Calculated properties

Zr2AlN MAX phase | the RPA on the rivals' mixture (on r2SCAN's orbitals) | ΔE_RPA relative to the competing phase mixture 28 meV/atom
rhombohedral Hf2N3H2 (No. 166) | the RPA on the rivals' mixture (on r2SCAN's orbitals) | ΔE_RPA relative to the competing phase mixture 87 meV/atom